When Ca2GaIrO6 [C2/m, monoclinic] (ε_biax = -0.75% in the (010) plane) is calculated with r²SCAN, the V/N is 11.3 Å3/atom.